Task: estimate the r²SCAN+SOC result for a neutral Rh interstitial in RhIn5 [I4/mcm] (24-atom cell).
Answer: density of states within about 0.4 eV of the Fermi level 0.348 states/eV per atom